DFT results

r2SCAN+rVV10 gives BiTi2O6 (space group P-1) a ρ of 6.44 g/cc, an energy above the lowest-energy combination of other phases of 41 meV per atom and an E<sub>coh</sub> per atom of 5.89 eV per atom.
DFT-r2SCAN gives CaZnSnN2 (space group Pbcn) a ρ of 5.71 g/cc, an energy above the lowest-energy combination of other phases of -55 meV per atom and an E<sub>coh</sub> per atom of 3.85 eV per atom.
DFT-r2SCAN predicts that MgBi<sub>2</sub>PbO<sub>8</sub> (space group P-1) has a ρ of 8.14 g/cc and an E<sub>coh</sub> per atom of 3.91 eV per atom.
r2SCAN+U predicts that TaAlNiO<sub>6</sub> (space group Pbcn) has a ρ of 6.66 g/cc and an energy above the lowest-energy combination of other phases of 87 meV per atom.
r2SCAN+rVV10 gives Sn<sub>3</sub>TiO<sub>5</sub> (space group C2/m) a ρ of 5.79 g/cc, an energy above the lowest-energy combination of other phases of 57 meV per atom, an E<sub>coh</sub> per atom of 5.33 eV per atom and an electronic density of states at the Fermi level N(E<sub>F</sub>) of 0.01 per eV per atom.
DFT-r2SCAN predicts that TiSr<sub>3</sub>O<sub>5</sub> (space group C2/c) (spin-restricted) has a ρ of 4.95 g/cc and an E<sub>coh</sub> per atom of 5.88 eV per atom.
r2SCAN+rVV10 gives ZrRhSbSe<sub>5</sub> (space group P2<sub>1</sub>/m) a ρ of 5.69 g/cc, an energy above the lowest-energy combination of other phases of 97 meV per atom and an E<sub>coh</sub> per atom of 4.30 eV per atom.
DFT-r2SCAN predicts that Rh<sub>3</sub>TaSi (space group Cmmm) has a ρ of 12.20 g/cc, an energy above the lowest-energy combination of other phases of 167 meV per atom, an E<sub>coh</sub> per atom of 6.39 eV per atom and an electronic density of states at the Fermi level N(E<sub>F</sub>) of 0.33 per eV per atom.